Computed values

1. Sr2Ca2Sb2Se [I4/mmm]: MACE-MPA-0 (machine-learned potential) elastic constant C44 8.86 GPa, isotropic Poisson ratio (VRH) 0.276, polycrystalline P-wave velocity 3.755 km s⁻¹, vt (polycrystal) 2.089 km s⁻¹, elastic-constant Debye temperature TD 211.5 K
2. In3Sb2As [I4/mmm], ε = +1.6% along [110], all other strain components zero: r2SCAN electronic density of states near the Fermi level (within about 0.2 eV) 0.559 states/eV per atom, energy difference ΔE with respect to the unstrained lattice 2.411 meV per atom, longitudinal stress in uniaxial tension (+) or compression (−) 1.778 GPa
3. AmI3 [P63/m]: LDA+U magnetic moment 1.51 μ_B/atom
4. KLiMnCl6 [P312]: PBEsol magnetic moment 0.33 μ_B/atom
5. Ni2GaS4 [Fd-3m]: LDA electronic density of states near the Fermi level (within about 0.4 eV) 0.637 states/eV per atom
6. higher manganese silicide Mn4Si7, ε = +1.6% along [001], all other strain components zero: HSE06 electron effective mass 1.37 m_0
7. ordered Mg2Zn0.5Hg0.5As2 [P3m1], ε_[0001] = -1.5%, uniaxial: TPSS cell volume per atom 21.0 Å^3/atom
8. Tl2CrFCl3 [Immm]: CHGNet 0.3.0 (machine-learned potential) cell volume per atom 26.6 Å^3/atom
9. KNbN2 [Fd-3m], in the KVN2 lattice: HSE06 calculated band gap 3.18 eV
10. MgHfBi [P4/nmm]: r2SCAN electronic density of states near the Fermi level (within about 0.2 eV) 0.305 states/eV per atom, GH 39.61 GPa, Young's modulus (Voigt–Reuss–Hill average) 100.1 GPa, elastic constant C11 117.4 GPa, elastic constant C12 54.91 GPa, elastic constant C13 38.61 GPa
11. Ru3OsTe4Se4 [C2/m], ε_[100] = +0.75%, uniaxial: MACE-MPA-0 (machine-learned potential) energy difference ΔE with respect to the unstrained lattice 0.379 meV per atom, longitudinal stress in uniaxial tension (+) or compression (−) 0.751 GPa
12. SrAg6Sn2 [P4/mmm]: rev-vdW-DF2 electronic density of states near the Fermi level (within about 0.2 eV) 0.297 states/eV per atom
13. LaBiO4 [C2/c], ε_[010] = -1%, uniaxial: r2SCAN calculated direct band gap 1.456 eV
14. Pb2Zn3Se3Te2 [R3m], at 1 GPa: PBEsol harmonic mean of the directional hole effective masses 0.406 m_0
15. Co5CuAl4 [P4/mmm]: PBEsol+DMFT largest screened d-shell local moment in the paramagnetic phase 0.369 μB, largest instantaneous d-shell moment m_inst 1.422 μB, ratio of the quasiparticle effective mass to the band mass 1.595
16. MoPO5 [C2/c], at 4 GPa: r2SCAN (remark: doubtful: two programs disagree under PBEsol) largest on-site spin moment 0.946 μB